First-principles data

Crystal & Symmetry & System & Functional & Remark & Result \\
\hline
vanadium disilicide & I4/mmm, #139 & Ge_Si, 1 in 18 & r2SCAN+SOC & - & ΔE_sub 0.64 eV \\
CuBaSi & P4/nmm, #129 & - & hybrid DFT (HSE06) & - & DOS within ~0.4 eV of EF 0.431 states/eV per atom \\
Ni3PdSr2As4 & P-4m2, #115 & neutral As_i, 30-atom cell, from the pure elements & BEEF-vdW & doubtful: it includes the strain energy of another functional's geometry & formation energy 2.61 eV \\
In2Ag2Au7 & C2/m, #12 & neutral Ag_Au (10-fold site), 33-atom cell, from the pure elements & DFT (r2SCAN) & - & formation energy 0.26 eV \\
Cu3PtSr2Ge4 & C222, #21 & Bi_Ge (site 3 of 3), 1 in 12 & DFT (PBEsol) & - & DOS within ~0.4 eV of EF 0.425 states/eV per atom \\
MoWTaSi6 & I4mm, #107 & - & DFT (PBEsol) & - & bulk modulus B 214 GPa \\
Cu2AgNi & I4/mmm, #139 & (1 0 0) face, 5.6 Å film & r2SCAN+rVV10 & - & surface energy 1.94 J m⁻² \\
Ti2HfC & Cmmm, #65 & (1 0 0) face, 6.9 Å film & r2SCAN+SOC & - & DOS within ~0.2 eV of EF 1.020 states/eV per atom \\
strontium digermanide & R-3m, #166 & (11-20) face, 6.2 Å film & PET-OMAD-S (machine-learned potential) & - & surface energy 0.58 J m⁻² \\
Ga7Ag & Fm-3m, #225 & neutral Ga_i, 32-atom cell, Ag-rich & DFT (LDA) & doubtful: it includes the strain energy of another functional's geometry & formation energy 0.28 eV \\
GaSrP & Pnma, #62 & (0 1 0) face, 9.1 Å film & DFT (r2SCAN) & - & average nearest-neighbour interatomic distance 2.595 Å; height difference between the highest and lowest nuclei in the film 7.055 Å; min. internuclear distance 2.375 Å \\
CsPbIrH6 & P3m1 & neutral Pb vacancy, 72-atom cell, from the pure elements & DFT (LDA) & doubtful: it includes the strain energy of another functional's geometry & formation energy 1.88 eV \\
TiHfS2Se2 & C2/m, #12 & nanosheet, 2 layers & HSE06+D3 & - & calculated min. direct gap 0.757 eV \\
ordered In0.5Al0.5P & Cm, #8 & - & DFT (r2SCAN) & - & volume per atom 23.0 Å3/atom \\
Y2CN2O2 & P-3m1, #164 & (11-20) face, 3.7 Å film & DFT (PBEsol) & - & calculated min. direct gap 3.615 eV \\
HgYb & Pm-3m, #221 & neutral V_Yb, 32-atom cell & r2SCAN+D4 & doubtful: the average over energy may be far from the value at the Fermi level itself, and can even change the other way & DOS within ~0.4 eV of EF 5.154 states/eV per atom \\
Al3InZn2O8 & R-3m, #166 & neutral Al_Zn, 28-atom cell, from the pure elements & r2SCAN+D4 & - & formation energy -0.70 eV \\
SrCaCd2P3 & Cm & - & hybrid DFT (HSE06) & - & average nearest-neighbor distance around Sr (CN = 11) 3.288 Å; average nearest-neighbor distance around Ca (CN = 11) 3.264 Å \\
Bi3Te2S & P-3m1 & - & HSE06+D3(BJ) & - & calculated energy gap between occupied and unoccupied states 0.037 eV \\
ZnCd5STe5 & Pmm2, #25 & neutral V_Cd (site 2 of 5), 24-atom cell & hybrid DFT (HSE06) & doubtful & total spin magnetic moment of the cell 0.250 μ_B; largest local magnetic moment (spin contribution) 0.112 μ_B \\
BiSc2Ba3O9 & P-3m1, #164 & Ca_Ba (site 2 of 2), 1 in 6 & DFT (PBEsol) & - & ΔE_sub 0.45 eV \\
Ir5V & Cmmm, #65 & - & vdW-DF2 & - & DOS within ~0.2 eV of EF 0.651 states/eV per atom \\
Al16Pt7Ti6 & Fm-3m, #225 & Nb_Ti, 1 in 6 & hybrid DFT (HSE06) & - & ΔE_sub 0.39 eV \\
magnesium carbodiimide & R-3m, #166 & (10-10) face, 7.5 Å film & DFT (LDA) & - & conduction band minimum below the vacuum level 4.10 eV \\
La8As3PSe4 & R-3m & Sr substituting for La (next to 2 As, 1 P and 3 Se), 1 in 16 & DFT (PBEsol) & - & DOS within ~0.4 eV of EF 0.394 states/eV per atom \\
BiIn3Au3Sb2 & P3m1, #156 & - & PET-MAD-S 1.6 (machine-learned potential) & - & second-order elastic constant C11 80.00 GPa; second-order elastic constant C12 59.68 GPa; second-order elastic constant C13 63.38 GPa; second-order elastic constant C33 81.96 GPa; second-order elastic constant C44 6.11 GPa \\
RuCaBa2O6 & I4/m, #87 & S_O (site 1 of 2), 8.33% S & DFT (r2SCAN) & not the ground state & DOS within ~0.4 eV of EF 0.349 states/eV per atom; spin polarisation of the electronic states near the Fermi level 80.75 %; total spin magnetic moment of the cell 3.998 μ_B; largest local magnetic moment (spin contribution) 1.434 μ_B \\
Mo8W & I4/mmm, #139 & (1 0 1) face, 8.9 Å film & DFT (PBEsol) & - & DOS within ~0.2 eV of EF 0.917 states/eV per atom \\
Ga3Al2InPAs5 & Cm, #8 & - & DFT (PBEsol) & - & hole eff. mass (directional harmonic avg.) 0.121 mₑ; mixing enthalpy with respect to Cm InAl5PAs5 and Cm InGa5PAs5 1.808 meV/atom \\
Ga2In3As4Sb & Cm, #8 & - & PET-OMat-S (machine-learned potential) & - & volume per atom 28.4 Å3/atom \\
Ni2TiNa2S4 & C2/m, #12 & (0 1 0) face, 5.2 Å film & optB88-vdW & - & DOS within ~0.2 eV of EF 0.612 states/eV per atom; spin polarisation of the electronic states near the Fermi level -31.53 %; largest local magnetic moment (spin contribution) 0.685 μ_B \\
MgSn3O4 & C2/m & - & MVS & doubtful & me* 0.77 mₑ \\